- an isolated pair of neutral Al and Bi atoms, lowest electronic state found, spin-unrestricted: scalar-relativistic PBE0 (remark: unlike r2SCAN's) number of excess majority-spin electrons at a distance of 0.25 Å 0.00, number of excess majority-spin electrons at a distance of 0.3 Å 0.00, number of excess majority-spin electrons at a distance of 0.35 Å 0.00, number of excess majority-spin electrons at a distance of 0.4 Å 0.00
- amorphous SiO$_2$ with 4.1 Si-CH$_3$ groups/nm², C atom (bonded to 3 H and O; C-O 1.43 Å; one of 2 alike) of intact adsorbed Hf(OMe)4, coverage 0.69 per nm²: r²SCAN ΔSCF on r²SCAN+rVV10 geometries (remark: not checked against measurements; one small patch, and a learned potential made the glass) shift in carbon 1s binding energy from that of C bonded to 3 H and O in vapor-phase hafnium tetramethoxide -0.37 eV, initial-state part of the C 1s shift (relative to C bonded to 3 H and O in gaseous Hf(OMe)4) 0.65 eV, final-state (screening) part of the C 1s shift (relative to C bonded to 3 H and O in gaseous Hf(OMe)4) -1.02 eV
- a-InGaZnO (In:Ga:Zn = 2:2:1), defect-free, quenched sample 1: HSE06 ΔSCF on r²SCAN geometries (remark: such values missed their lab check; a learned potential made the glass) change in the mean O 1s − In 3d binding energy difference relative to crystalline In$_2$O$_3$ 0.05 eV, shift of the average ΔBE (O 1s − Ga 2p) from its value in crystalline β-Ga$_2$O$_3$ -0.31 eV, change in the mean O 1s − Zn 2p binding energy difference relative to crystalline ZnO -0.16 eV
- C$_2$H$_6$ on clean MgO(100), coverage 0.71 per nm², intact: r²SCAN+rVV10 distortion energy of the surface on adsorption 0.00 eV, adsorbate deformation energy 0.00 eV, E$_{int}$ between the deformed adsorbate and surface -0.25 eV, nonlocal correlation contribution to the adsorption energy (dispersion) -0.14 eV
- initially bare TiN(100), after adsorbing 22.4 F per nm², reaction HF(g) → F(surface) + 1/2 H2(g), 0.71 nm² cell: r²SCAN+rVV10 (remark: not checked against measurements; a rebuilt layer, which a real surface needn't reach; the slab may be too thin) integral reaction energy at this coverage, averaged from zero coverage -1.20 eV
- an O vacancy near the interface of amorphous HfO2 on amorphous SiO2 (model 2), 1.2 Å into the amorphous SiO2 from interface 1, total charge 0, reaction: Si-Si + a free H atom → Si• + H-Si, or a bridge of H: LC-ωPBE (remark: one path at one site in one model; not checked against measurements) ΔE‡ (forward) 0.12 eV, E$_a$,rev 0.66 eV, ΔE = E$_{final}$ − E$_{initial}$ -0.53 eV
- hexagonal ZnO (P63mc) in which Ta substitutes for 2.08% of the Zn (dopant concentration 8.8×10²⁰ cm⁻³), periodic array of neutral dopants, at the undoped r2SCAN lattice, site symmetry 3m, no spin-orbit coupling: r2SCAN (remark: not checked against measurements; its carriers are neither clearly free nor bound; the conduction band edge is ill-defined) doping-induced energy shift of the bottom level of the split CB edge manifold -0.452 eV, CB-edge spectral weight in the lowest split level 56 %, shift of the second-lowest split CBM level upon doping 0.758 eV, unfolding weight of the second CBM sublevel in order of increasing energy 39 %
- low-density amorphous InGaZnO$_4$ (4.75 g/cm³), O atom (bonded to 1 Ga and 2 Zn; 3.72 Å from the defect) at interstitial H (charge +1; as a hydroxyl; nearest metals Ga at 2.4 Å, Ga at 2.6 Å, Zn at 2.7 Å, Zn at 2.9 Å and In at 3.2 Å): r2SCAN (remark: not checked against measurements; a learned potential made the glass; without the cell's charged background, about 0.2 eV higher per unit of positive charge; with the core hole its sign may differ) initial-state O 1s core-level binding energy shift relative to the O average in the defect-free film 0.13 eV, O 1s binding energy shift without final-state effects, relative to the same atom in the absence of the defect 0.10 eV
- a-InGaZnO (In:Ga:Zn = 4:2:3), In atom (neighbours O at 2.12, 2.14, 2.21, 2.28 and 2.37 Å; H at 1.82 Å; nearest metal Zn at 3.06 Å; 1.82 Å from the defect) at interstitial H (charge -1; as H on metal; nearest metals In at 1.8 Å, In at 2.0 Å, Ga at 2.1 Å, In at 2.6 Å and In at 3.5 Å): HSE06 on r²SCAN geometries (remark: such values missed their lab check, which had only other elements; a learned potential made the glass; usually not the lowest form at this charge) C_Q (e²qQ/h) of ¹¹⁵In -182 MHz, quadrupole asymmetry parameter η 0.89
- slab model of the monoclinic HfO$_2$ (110) surface (P21/c, free-standing, 8 cation layers), with 1 × (O replaced by NH) on each face per 38 Å² cell: one-shot HSE06 on r²SCAN+rVV10 orbitals and geometries (remark: this method missed its lab check; sensitive to the arrangement of H; the k-mesh can miss a band edge) ionization energy from the bulk VBM averaged over both surfaces 6.64 eV
- Mo (Im-3m), free-standing 1.1 nm thick (100) film, 7 atomic layers: r2SCAN (remark: not checked against measurements; magnetic here, unlike the bulk, perhaps spuriously) E − E$_{bulk}$ per atom at 0 K 0.628 eV per atom, energy relative to bulk, normalised to the nominal surface area (T = 0 K) 3.54 J/m2
- gas-phase reaction CH3C(CH2)NC(CH3)NCCH2 → CH3C(CH2)NCCH3 + CH2CN: optB88-vdW//PBE0-D3(BJ) (remark: not checked against measurements) ΔH$_r$(T = 298 K) 232.4 kJ mol⁻¹
- V_O defect in amorphous In-Zn oxide, In/Zn = 1/2, 156-atom sample no. 1: DD-PBE0 (remark: a learned potential made the glass; not checked against measurements) long-range migration barrier from the lowest-energy site, charge state +2 1.30 eV
- electron attachment to an isolated PH$_2$(SiH$_3$) molecule with dissociation into neutral PH$_2$ and the SiH$_3$⁻ anion: PBE0-D3(BJ)//ωB97X-D3(BJ) (remark: not checked against measurements) thermodynamic energy threshold E$_{thr}$ at 0 K 1.63 eV
- Hf$_{0.5}$Zr$_{0.5}$O$_2$/SiO$_2$/Si(001), Si atom (bonded to 1 O at 1.64 Å and 3 Si at 2.33 to 2.44 Å; 0.6 Å into the Si from the Si/SiO2 interface at the channel's lower face) in a stack: HSE06 (remark: one small model of the interface) ground-state IAO charge of Si 0.59 e
- Si(100)-(2×1), with one Cl on each dimer atom, inhibitor layer of aniline (bound by aniline + Cl* → C6H6N* + HCl), 1.18 nm² cell: r²SCAN+rVV10 (remark: this method missed its lab check on layers' densities and losses; this layer may not form) saturation packing density, limited by available sites or by a loss of over 0.5 eV in energy gain relative to the first molecule 3.4 molecules per nm²